First-principles data

r2SCAN meta-GGA predicts that the C-Mg pair (C_B–Mg_B) in c-BN (charge 0) (remark: such values missed their lab check, which had only other elements) has an initial-state B 1s BE shift vs. the perfect crystal (avg. of 2 atoms, 2.2 Å from defect center) of 0.17 eV, an initial-state B 1s BE shift vs. the perfect crystal (avg. of 2 atoms, 2.9 Å from defect center) of 0.25 eV, an initial-state B 1s BE shift vs. the perfect crystal (avg. of 2 atoms, 3.4 Å from defect center) of 0.35 eV and an initial-state shift in B 1s core-electron binding energy (ΔCEBE) from its perfect-crystal value, for a single atom 3.8 Å from the defect center of 0.19 eV.
HSE06+D3(BJ)//r2SCAN+rVV10 gives a single Pt adatom on one-layer MoTe₂ (remark: the same calculation in r2SCAN+rVV10 missed its lab check on metal adatoms) an adatom adsorption energy E_ads (gas-phase atom as zero, negative if bound) of -3.626 eV.
ωB97M-V//r2SCAN+rVV10 predicts that the reaction AsH2* → AsH* + H* (decomposition of an adsorbed fragment; the group's H moves to a surface As atom that is three or more bonds from its site) at two bonded surface atoms (In-AsH2 and As-H) on otherwise clean InAs(110) surface (1.57 nm² cell) (remark: r2SCAN+rVV10 missed its lab check on barriers; a higher saddle may lie on the way; the surface rearranged as it relaxed) has an activation barrier of 1.71 eV and a barrier for the reverse reaction of 0.63 eV.
r2SCAN+rVV10 predicts that a slab of Pca2_1 Hf₀.₅Zr₀.₅O₂(111) in contact on both sides with the (111) surface of short-circuited iridium electrodes (6 cation planes thick, ordered alloy, fcc Ir strained to fit the film, abrupt single-domain model, polarization counted from cubic fluorite, with 1/2 O added and 1/2 H added for each outermost cation at its top interface, polarized toward the top interface, at the interface that the polarization points toward) (remark: not checked against measurements; the film reconstructed here) has a film–electrode spacing, measured from the outermost cations to the first electrode plane of 3.21 Å, an electrode rumpling (first atomic layer) of 0.18 Å, a total Bader charge in the interface-side half of the electrode slab of 1.70 e/nm², a ⟨q_Bader⟩ of the film's outermost H atoms of 0.20 e, a ⟨q_Bader⟩ of the film's outermost O atoms of -1.22 e and a signed distance from the film's outermost cation plane to its outermost hydrogen atom (outward positive) of 1.70 Å.
optB88-vdW//rev-vdW-DF2 gives the reaction SiH₃N(CH₃)₂* → N(CH₃)₂* + SiH₃* on Si-terminated CoSi₂(111) precovered with 3.6 CO per nm² (1.12 nm² cell) (remark: the same calculation in rev-vdW-DF2 missed its lab check on clean surfaces' barriers; a lower path may have been missed) an activation energy from the adsorbed reactant of 0.76 eV.
r2SCAN meta-GGA gives vacancy-mediated migration of Rh in NiSi (nickel silicide) (Pnma) (on Ni's site, paired with a vacancy of Ni, axes b < a < c) a q_Bader(Rh) at the transition state of -1.05 e, a μ(Rh) at the transition state of 0 μB, a relaxation volume at the saddle point of 1.5 Å3, a shortest Rh–Si separation in the transition-state geometry of 2.20 Å and a shortest Rh–Ni separation in the transition-state geometry of 2.63 Å.
PBEsol on HSE06 geometries gives the Mn-Zn pair (Mn_Ga–Zn_Ga) in alpha-GaN (charge +1, spin 1, about Cs symmetry, nucleus: Ga with 4 N at 1.90 to 2.04 Å, 3.22 Å from the atom with the most spin, mean of 2 alike) a ⁶⁹Ga nuclear quadrupole coupling eQV_zz/h of 26.6 MHz and a Voronoi spin population of the atom of 0.009 electrons.
LAK on r2SCAN geometries predicts that a Ga atom (bonded to 4 O at 1.82 to 1.93 Å) in amorphous In-Ga-Zn oxide (In:Ga:Zn = 1:4:1) (defect-free, quenched sample 6) (remark: such values missed their lab check; a learned potential made the glass; the sign means little, as η is near 1) has a gallium-71 quadrupolar coupling C_Q of -19.7 MHz.
r2SCAN meta-GGA predicts that the 15 O atoms (those within 4 Å of the defect) at an O vacancy holding one H (charge +1; as H on metal; the missing O was bonded to 1 In and 2 Ga; nearest metals In at 1.6 Å, Ga at 1.9 Å, Ga at 3.2 Å, In at 3.2 Å and Ga at 3.3 Å) in non-crystalline In-Ga oxide of metal composition In:Ga = 2:1 (remark: not checked against measurements; a learned potential made the glass; includes a lasting rearrangement of the glass; without the cell's charged background, about 0.2 eV higher per unit of positive charge) has an initial-state contribution to the mean oxygen 1s binding-energy shift from the same atoms in the absence of the defect of -0.08 eV.
r2SCAN ΔSCF on HSE06 geometries gives an Al atom (bonded to 3 O at 1.81 to 1.90 Å, 1 C at 2.01 Å and 1 F at 2.15 Å; bonded to the added F; 1.0 Å into the amorphous Al2O3 from the interface at the C face (000-1) of 4H-SiC) at a C dangling bond (backed by three Si) with added F (charge 0; 0.4 Å into the 4H-SiC from the interface at the C face (000-1) of 4H-SiC) in a stack of Al₂O₃ film on (0001)-oriented 4H-SiC (remark: atoms' shifts narrowly missed their lab check; one small model of the interface; includes a wider rearrangement of the stack; the frozen core made Al's shifts 12% off in test molecules) a ΔE_B(Al 2p) relative to the same atom in the defect-free system of 0.31 eV.
r2SCAN+rVV10//rev-vdW-DF2 gives the reaction Sc(Me-amd)Cp2* → Sc(CH3NC(CH3)NCH2)Cp2* + H* on Al/Sc-terminated Al3Sc(111) precovered with 2.5 CH3CH(CH2)CH3 per nm² (2.03 nm² cell, Me-amd: N,N'-dimethylacetamidinate) (remark: the same calculation in rev-vdW-DF2 missed its lab check on clean surfaces' barriers) an activation energy from the adsorbed reactant of 1.43 eV and a ΔE_TS relative to the clean surface (gas-phase reference for both) of 0.02 eV.
optB88-vdW on rev-vdW-DF2 geometries predicts that an ordered monolayer of the carboxylic acid C7H5F9O2 (R-COOH → RCOO* + ½ H2, R = 1H,1H,2H,2H-perfluorohexyl) on clean Co(0001) (3.17 molecules per nm², 1 per cell) (remark: not checked against measurements) has a monolayer formation energy per molecule from the uncoated substrate and the vapor (negative values favorable) of -1.79 eV.
rev-vdW-DF2 on r2SCAN+rVV10 geometries predicts that one H2 molecule in amorphous GeO2 (at one cell's bottleneck, in a ring of 7 Ge and 7 O atoms, centred 2.31 Å from the nearest atom of the undisturbed glass, closest contact H to O 2.49 Å) (remark: not checked against measurements; a learned potential made the glass; one of the path's saddles is unconfirmed, so the barrier may be too low) has an activation energy for permeation, from the gas phase to the top of the easiest path through the glass of 0.19 eV and a migration energy E_m (deepest site to the peak of the lowest-barrier path across the glass) of 0.30 eV.
rev-vdW-DF2//r2SCAN+rVV10 gives fluorinated anatase TiO₂(101) with 5.2 terminal and 5.2 bridging F per nm², after replacement of 3.4 O per nm² by 2 F each (1.16 nm² cell) (remark: a rebuilt layer, which a real surface needn't reach) a vacuum level offset between the modified and unmodified surfaces (modified minus unmodified), referenced to the bulk-like region of the slab of 0.10 eV.
r2SCAN with semicore states gives a Ga atom (bonded to 4 O at 1.80 to 1.84 Å) in In-Ga-Zn oxide (amorphous, 1:1:4 metal atomic ratio) (defect-free, quenched sample 5) (remark: such values missed their lab check; a learned potential made the glass) a gallium-71 quadrupolar coupling C_Q of -13.7 MHz.
r2SCAN on HSE06 geometries gives Be on Ga's site next to O on As's site in zinc-blende GaAs (F-43m) (charge -1, spin 1/2, about Cs symmetry, nucleus: As with 4 Ga at 2.44 to 2.46 Å, 2.46 Å from the atom with the most spin, mean of 2 alike) (remark: this charge is never the stable one; the isotropic part lacks core polarization; in a test radical the isotropic part was over 25% off the all-electron value) a Fermi contact hyperfine constant of ⁷⁵As of 93.5 MHz and an axial hyperfine interaction parameter b for ⁷⁵As (where A∥ = a + 2b) of 14.3 MHz.
r2SCAN meta-GGA gives calcium- and titanium-codoped wurtzite AlN, with 16.7% and 16.7% of cation sites occupied, respectively ((0001) film at -2% biaxial strain, one quasi-random Al32Ca8Ti8N48 cell, uniform polarization reversal through the layered hexagonal structure) (remark: the same calculation in r2SCAN+rVV10 missed its lab check; real films switch at far lower fields) an intrinsic coercive field for forward switching, from the steepest slope of the energy path of 40.4 MV/cm and an intrinsic coercive field from the maximum slope of the switching path, backward of 40.0 MV/cm.
optB88-vdW//rev-vdW-DF2 predicts that adsorbed H₂ on Mo(110) with preadsorbed NH at 12.5 per nm² (1.12 nm² cell) (remark: the same calculation in rev-vdW-DF2 missed its lab check on clean surfaces; it may split as it lands; it binds differently on the clean surface) has a change in adsorption energy relative to the clean surface (positive = weaker binding) of 0.23 eV.
ωB97M-V//ωB97X-D3(BJ) gives the gas-phase proton-transfer reaction Ga(CH₃)₂(NH₂) + NH₃ → Ga(CH₃)(NH₂)₂ + CH₄ an Eckart tunnelling factor κ at 100 °C for the highest TS of 8.2, an Eckart tunnelling factor κ at 200 °C for the highest TS of 3.1, an Eckart tunnelling factor κ at 300 °C for the highest TS of 2.1 and an Eckart tunnelling factor κ at 400 °C for the highest TS of 1.7.
ωB97X-D3(BJ) gives gaseous Zr(vinyl)(NMe2)3 (name: tris(dimethylamido)(vinyl)zirconium) a Zr partial atomic charge (Hirshfeld) of 0.64 e, a vinyl group Hirshfeld charge of -0.26 e and a net Hirshfeld charge of each dimethylamido group of -0.12 e.
r2SCAN meta-GGA gives vacancy-mediated migration of Sc in Ta (Im3̄m) (on Ta's site, paired with a vacancy of Ta) a Bader charge on Sc in the most stable configuration of 1.32 e, a local magnetic moment on Sc in the most stable configuration of 0 μB, a relaxation volume in the lowest-energy state of -4.2 Å3 and a minimum Sc-Ta distance in the ground state of 2.87 Å.
r2SCAN-D4//ωB97X-D3(BJ) gives the gas-phase ligand exchange Sc(Me-amd)Cp2 + Si2H6 → ScHCp2 + CH3NC(CH3)N(CH3)SiH2SiH3 (Me-amd: N,N'-dimethylacetamidinate) (remark: not checked against measurements) an enthalpy change at 298 K from the separated reactants to the singlet activated complex of step 2 of 2 of 55.1 kJ/mol.
r2SCAN+rVV10//rev-vdW-DF2 gives the reaction Ru(chd)(CO)3* → Ru(chd)(CO)2* + CO* on Ru(10-15) precovered with 5.9 CO per nm² (1.69 nm² cell, chd: 1,3-cyclohexadiene) (remark: the same calculation in rev-vdW-DF2 missed its lab check on clean surfaces' barriers; any barrier to entering the layer is left out) a saddle-point energy with respect to the gaseous reactant of -4.29 eV.
rev-vdW-DF2 gives the reaction Rh(EtCp)(chd)(g) + 69/2 O3(g) → Rh(s) + 13 CO2(g) + 69/2 O2(g) + 17/2 H2O(g) (chd: 1,3-cyclohexadiene) (remark: this method missed its lab check, putting depositions too far uphill) a reaction energy (electronic) of -116.89 eV, a ΔG_rxn (200 °C, each gas at 1 bar) of -130.57 eV, a ΔG_rxn (300 °C, each gas at 1 bar) of -133.55 eV and a ΔG_rxn (400 °C, each gas at 1 bar) of -136.45 eV.
HISS predicts that an O3≡Si• dangling bond near the SiO₂/Si(110) interface (4.3 Å into the amorphous SiO2 from interface 2, total charge 0, reaction: Si• + H2O → Si-OH + H) (remark: one path at one site in one model; an end point may not be fully relaxed; more than one step, with one saddle converged; the path dips below its start; not checked against measurements) has a forward barrier height of 0.34 eV.
rev-vdW-DF2 gives Pt(CH₃)₂(CO)₂ adsorbed on the Pt(111) surface (remark: this method missed its lab check) a chemisorption or physisorption energy (negative if bound) of -2.74 eV and an E_form using solid Pt and CH₄, H₂O and H₂ gases as references of 3.54 eV.
r2SCAN+rVV10 predicts that one Kr atom on free-standing monolayer h-BN with a triangular 16-atom hole (ten B and six N) whose 12 rim atoms are replaced by O (the relaxed defect's two sides differ, and one is called the upper, in its physisorption well on the upper side) has a total magnetic moment of 0.00 μB.
HSE06 on r2SCAN geometries predicts that a Zn atom (neighbours O at 2.09, 2.11, 2.13, 2.17 and 2.40 Å; H at 1.78 Å; nearest metal Zn at 2.78 Å; 1.78 Å from the defect) at interstitial H (charge -1; as H on metal; nearest metals Zn at 1.8 Å, In at 1.9 Å, In at 2.9 Å, In at 3.3 Å and In at 3.4 Å) in In-Ga-Zn oxide (amorphous, 10:1:1 metal atomic ratio) (remark: such values missed their lab check; a learned potential made the glass; the structure isn't a minimum in HSE06; usually not the lowest form at this charge; the sign means little, as η is near 1) has a zinc-67 quadrupolar coupling C_Q of 9.3 MHz and a quadrupolar asymmetry of 0.93.
GGA-PBEsol predicts that the band of the Mo-Cl stretch of Cl bonded to Mo (mixed with the In-O stretch of OH bonded to Ga and In; one mode per cell) at the reacting site before the step O-H* + O-MoO2Cl* → (O)2MoO2* + HCl (earlier: MoO2Cl2 binds at O-H and loses Cl as HCl) on a-InGaZnO₄ surface at a coverage of 6.9 OH/nm² (1.2 nm² cell) (remark: one small patch, and a learned potential made the glass) has an average length of the bonds undergoing the stretching vibration of 2.316 Å.
ωB97X-D3(BJ) gives the reactant complex of the gas-phase protolysis Al(C2H5)2Cl + HCl → Al(C2H5)Cl2 + C2H6 (singlet) an entropy relative to the separated reactants at 298 K and 1 bar of -127.8 J/(mol K) and a sum of Hirshfeld atomic charges Σq over the fragment from reactant 1 of -0.21 e.
DD-r2SCAN predicts that As on Si's site next to Zr on Si's site in alpha-quartz SiO2 (P3221) (net spin 0 μB at charge +1 and 1 μB at charge 0) (remark: one charge is never the lowest (negative U); one vibration describes it poorly; such values missed their lab check) has a Huang–Rhys factor on the q = +1 potential energy surface, starting from the q = 0 structure of 130, an accepting-mode phonon energy ħΩ for charge state +1, along the +1/0 configuration coordinate of 24 meV, a Huang–Rhys factor on the q = 0 potential energy surface, starting from the q = +1 structure of 110, an accepting-mode phonon energy ħΩ for charge state 0, along the +1/0 configuration coordinate of 27 meV and a FWHM at 0 K of the luminescence from hole capture by a centre of charge 0 of 0.68 eV.
r2SCAN+rVV10//rev-vdW-DF2 predicts that the reaction Hf(MeCp)* → Hf(cyclo[C(CH2)CHCHCHCH])* + H* on Hf/N-terminated HfN(100) (remark: this method puts whole depositions too far uphill) has an energy change of the surface reaction, each species adsorbed on its own of -0.50 eV.